N_O in amorphous In-Ga-Zn-O (In:Ga:Zn = 3:1:1) (at the oxygen site bound to zinc at 2.00 and 2.06 Å and to indium at 2.12 and 2.21 Å prior to defect formation) was studied in hybrid DFT (HSE06) (remark: a learned potential made the glass; not checked against measurements, and a related check on crystals missed; a single hole may be bound too weakly; one site in one model), where its U_eff equals -0.26 eV. A C atom (in CO; bonded to O, and to 3 Mo of the surface) of reacted COS (split into CO (on Mo) and S (on Mo)) on pristine Mo(110) (at a coverage of 0.89/nm²) was studied in RPBE ΔSCF on r²SCAN+rVV10 geometries (remark: not checked against measurements; other products may be lower), where its C 1s core-electron binding energy shift (ΔCEBE) from the C with bonded neighbours O and S in COS vapour, once the pre-adsorption work function is added to the surface value equals -5.89 eV. Within HISS, interstitial N in β-Ga2O3 (space group C2/m) (net spin 0 μB at charge +3 and 1 μB at charge +2, in a metastable form at charge +3) (remark: the same atoms are lower as another defect; such values missed their lab check) is found to have a Franck–Condon energy E_FC in final charge state +3, from the ground-state geometry of initial charge state +2 of 1.68 eV, a Huang–Rhys factor in charge state +3, starting from the geometry of charge state +2 of 41, an effective phonon frequency ħΩ for charge state +3 in the +3/+2 configuration coordinate diagram of 37 meV, a Franck–Condon energy E_FC in final charge state +2, from the ground-state geometry of initial charge state +3 of 1.80 eV, a Huang–Rhys factor in charge state +2, starting from the geometry of charge state +3 of 41 and an effective phonon frequency ħΩ for charge state +2 in the +3/+2 configuration coordinate diagram of 40 meV. Within r²SCAN with semicore states, an O atom (bonded to 1 In, 1 Ga and 2 Zn at 1.92 to 2.17 Å) in a-InGaZnO₄ cooled at a rate of 3 × 10¹² K/s (pristine, quenched model 1) (remark: such values missed their lab check; a learned potential made the glass) is found to have a ¹⁷O QCC (C_Q) of 1.83 MHz. Within rev-vdW-DF2, WCl₃* on W(110) (remark: some starts fell apart, so it may be short-lived) is found to have a shortest W-W bond length at the adsorbate/surface interface of 2.54 Å, a minimum adsorbate–surface Cl–W distance of 2.44 Å and a longest W–Cl bond in the adsorbed species of 2.43 Å. Within ωB97M-V//ωB97X-D3(BJ), the gas-phase ion-pair formation e⁻ + MoCp(CO) → MoCp⁻ + CO⁺ + e⁻ (remark: not checked against measurements; a ground state's spin is unsure) is found to have a thermochemical onset at 0 K of 15.31 eV. Within DFT (LDA), polar orthorhombic (Pca21) HfO2 with Al on 12.5% of the cation sites and compensating vacancies on 3.12% of the O sites, with the dopants filling adjacent cation planes in turn, normal to the polar phase's a axis (stress-free, Hf28Al4O62 cell) is found to have a ⟨ε^S⟩, static relative permittivity of 25.6, a clamped static relative permittivity along a (long axis) of 19.4, an ε_22^S (static) of 24.7 and an ε_33^S (static, polar axis c) of 32.5. Within LAK + Boltzmann transport with a constant relaxation time, La₃TiBi₅ (space group #193) (at the r2SCAN equilibrium geometry) (remark: the same calculation in r2SCAN missed its lab check on Hall coefficients for a constant mean free path; without dispersion, so weakly bound layers or chains may lie too far apart; the mean Hall coefficient's sign depends on the scattering that is assumed; so anisotropic that a polycrystal's value can lie far from the mean) is found to have an ordinary low-field Hall coefficient R_H for B ∥ a at 295 K (negative for electrons) of 11.0 ×10⁻¹⁰ m³/C, a low-field ordinary Hall coeff. (295 K, B ∥ c, n-type negative) of -11.3 ×10⁻¹⁰ m³/C and an orientation-averaged normal Hall coefficient at 295 K (low field, negative for n-type conduction) of 3.60 ×10⁻¹⁰ m³/C. The reaction [C2H5O]* + Mo(cht)(CO)3 → [C2H5O]Mo(cht)(CO)2* + CO (Mo(cht)(CO)3 = tricarbonyl(cycloheptatriene)molybdenum) at a full inhibitor layer of ethanol (bound by EtOH + OH* → C2H5O* + H2O; 5.4 per nm²) on amorphous Al2O3 with 7.2 OH per nm² (1.11 nm² cell, gas at 10 Pa) was studied in transition-state theory on ωB97M-V//r²SCAN+rVV10 (remark: not checked against measurements; a spectator ligand has slipped on or left its metal; an unconfirmed saddle; one patch of a glass that a learned potential made; the slab has a lower form; with estimated vibrations), where its Arrhenius activation energy for reaction from the adsorbed state (250 °C) equals 2.26 eV, its log10(k/s⁻¹) from the adsorbed state at 250 °C equals -9.9, its log10 of the back-reaction rate constant in s⁻¹ at 250 °C equals 5.2 and its log10 of the reaction probability at 250 °C equals -21.5. The reaction [C5H7O2]* + HfI4 → I* + [C5H7O2]HfI3* at a full inhibitor layer of acetylacetone (enol) (bound by Hacac → C5H7O2* + ½ H2; 2.7 per nm²) on bare Cu(111) surface (surface cell area 1.48 nm²) was studied in r²SCAN+rVV10 (remark: not checked against measurements; from a constrained structure, not a true saddle; the top may be a constrained point on the way into the layer), where its saddle-point energy relative to the isolated reactants equals -0.38 eV. Within r²SCAN+rVV10, SiCl₄ on a free-standing WSe₂ monolayer (intact molecule, surface coverage 0.66 nm^-2) (remark: not checked against measurements) is found to have a binding energy to the surface (negative if bound) of -0.38 eV. the gas-phase electron–SiH₂F collision process yielding the SiH₂⁺ fragment ion, a neutral F atom and 2 free electrons was studied in B2GP-PLYP-D3(BJ)//ωB97X-D3(BJ) (remark: not checked against measurements), where its thermochemical onset at 0 K equals 14.34 eV. Within LAK ΔSCF on r²SCAN geometries, an O atom (bonded to 3 Hf at 2.05 to 2.19 Å and 1 La at 2.55 Å; bonded to the added La; 4.2 Å into the monoclinic HfO2(001) from the electrode's outer plane) at La on Hf's site (2.8 Å into the monoclinic HfO2(001) from the electrode's outer plane) in a stack of monoclinic HfO2(001) between Ti3AlC(001) electrodes (remark: atoms' shifts narrowly missed their lab check; one small model of the interface; the stack's own moments are left out; the shift's zero is unsure by a few tenths of an eV) is found to have an O 1s BE shift (zero at the mean line of defect-free monoclinic HfO₂(001), 3–5.5 Å from the metal) of -0.12 eV. Mo(CO)6 adsorbed on a full inhibitor layer of pivalic acid (bound by tBuCOOH + OH* → C5H9O2* + H2O; 2.8 per nm²) on a-SiO₂ with an OH site density of 4.1 sites/nm² (surface cell area 1.45 nm²) was studied in r²SCAN+rVV10 (remark: one patch of a glass that a learned potential made; the slab has a lower form), where its d_min(O_mol–O_surf) equals 2.96 Å, its height of the precursor's Mo relative to the undisturbed layer's topmost non-H atom equals 1.3 Å and its net Bader charge of the adsorbed molecule equals -0.03 e. Within scalar-relativistic CCSD(T), a pair of neutral Na and Se atoms in vacuum (lowest state identified, atoms colliding head-on, vs. initial relative kinetic energy) (remark: not checked against measurements) is found to have an apsis of the collision at 1000 eV of 0.454 Å and an apsis of the collision at 3000 eV of 0.2992 Å. Hf_Ga with added H near the a-Al₂O₃/a-InGa₃Zn₂O₈ interface (2.2 Å into the a-InGa₃Zn₂O₈ from interface 1) was studied in hybrid DFT (HSE06) (remark: one site in one model; not checked against measurements), where its energy gain on capture of a free H atom (positive if bound), Fermi level at the a-InGa₃Zn₂O₈ valence band maximum equals 5.46 eV, its energy gain on capture of a free H atom (positive if bound), Fermi level at the centre of the a-InGa₃Zn₂O₈ gap equals 4.03 eV and its binding energy with respect to atomic H (positive = exothermic binding) at E_F = E_C of amorphous InGa₃Zn₂O₈ equals 2.60 eV. An O atom (bonded to 1 Ga and 2 Zn; 2.81 Å from the defect) at an O vacancy (charge +2; the missing O was bonded to 2 Ga and 2 Zn; nearest metals Zn at 1.6 Å, Zn at 2.1 Å, Ga at 2.4 Å, Ga at 2.9 Å and Zn at 3.1 Å) in amorphous Ga-Zn oxide (Ga:Zn = 1:2) was studied in DFT (r2SCAN) (remark: not checked against measurements; a learned potential made the glass; includes a lasting rearrangement of the glass; without the cell's charged background, about 0.2 eV higher per unit of positive charge; with the core hole its sign may differ), where its initial-state oxygen 1s core-electron binding energy minus its mean value in the film without defects equals -0.20 eV and its change in the atom's initial-state O 1s binding energy on introducing the defect equals 0.30 eV. Interstitial Si in zinc-blende SiGe (space group F-43m) (an ordered alloy, charge 0, C1 symmetry, local vibrational mode: the 3rd highest of 4, in a phonon gap) was studied in DFT (r2SCAN), where its fractional contribution to the mode kinetic energy from one Si neighbor 2.50 Å from the defect's Si equals 0.38, its fraction of the mode's kinetic energy localized on the defect's Si atom equals 0.23, its fractional contribution to the mode kinetic energy from one Si neighbor 2.35 Å from the defect's Si equals 0.14, its fractional contribution to the mode kinetic energy from one Si neighbor 2.37 Å from the defect's Si equals 0.03, its fraction of the mode's kinetic energy on a Ge atom 2.55 Å from the defect's Si atom equals 0.03 and its kinetic energy distribution (KED) fraction for one germanium atom in the vicinity of the defect equals 0.02. Within r²SCAN-D4/SMD//B3LYP-D4, Si-O scission by HF₂⁻(aq) in Si(OH)₃-OZr(OH)₃ (Zr silicate cluster) (microsolvated by 3 extra waters, 1 mol/L etchant, associative route) (remark: this method missed its lab check; the change with temperature is unreliable; the metal has fewer neighbors than in many solids, so may react far more easily than its film; the metal may hold too few waters; forms with a further bridge, which can be much lower, were left out) is found to have a log10 of the pseudo-first-order Eyring rate constant per bond in s⁻¹ at 80 °C and 1 mol/L etchant of 5.8. Ti-doped polar orthorhombic HfO₂ (Pca2₁) with Ti on 12.5% of cation sites (fully relaxed, one Hf₂₈Ti₄O₆₄ SQS, lowest unconstrained polarization switching pathway found for 32 f.u.) was studied in HSE06 on r²SCAN+rVV10 geometries (remark: the saddle is unconfirmed), where its calculated band-gap energy (at the transition state) equals 5.12 eV. Within DFT (r2SCAN), Hf replacing Ta at the peak of the γ-surface path for a 1/2[1-11] displacement on (110) in tantalum metal (space group #229) is found to have a net atomic charge of Hf from Bader analysis, site nearest the fault plane of 0.87 e, a nearest-neighbor distance of Hf on the site nearest the fault plane of 2.903 Å, a Bader charge on Hf in the bulk-like region far from the fault of 0.94 e, a Hf nearest-neighbour distance far from the fault plane of 2.92 Å and a relaxation volume at a bulk-like site far from the fault plane of 3.4 Å^3. P42/nmc tetragonal ZrO₂ containing 6.25% aluminum and 6.25% tantalum on the metal sites (0 GPa, Zr₂₈Al₂Ta₂O₆₄ quasirandom supercell, single configuration) was studied in hybrid DFT (HSE06) (remark: not checked against measurements; the tetragonal cell is distorted, and is tetragonal only on average), where its shortest pseudocubic lattice parameter equals 5.062 Å, its length of the middle pseudocubic axis equals 5.079 Å and its maximum pseudocubic lattice parameter equals 5.260 Å. Within hybrid DFT (HSE06), Taᵢ in wurtzite gallium(III) nitride (minimum-energy configuration at every charge state) (remark: the same atoms are lower as another defect; it may have changed its form; not checked against measurements) is found to have a change in defect formation energy at -2% biaxial strain in the (001) plane for charge state +2, with the Fermi level at the VBM of 844 meV. the gas-phase dissociation InH3(C2H4)⁺ (rearranged) → InH3⁺ (as loosely held pieces) + C2H4 was studied in ωB97M-V//ωB97X-D3(BJ) (remark: not checked against measurements), where its 0 K dissociation energy equals 2.44 eV.